Au2NiCo3Mn2N (Fmm2) by GGA-PBEsol -> enthalpy of formation -0.03 eV per atom
alpha-UO3 (P-3m1) by GGA-PBEsol -> enthalpy of formation -2.99 eV per atom [measured: UO3 (phase not stated): formation enthalpy -1218 kJ/mol, or -3.156 eV/atom (298 K)]
Ti6C5O (C2/m) by LDA (remark: doubtful: it includes the strain energy of another functional's geometry) -> enthalpy of formation -1.39 eV per atom
La3Ni2IrZn3 (P-6) by MS-B86bl -> enthalpy of formation -0.43 eV per atom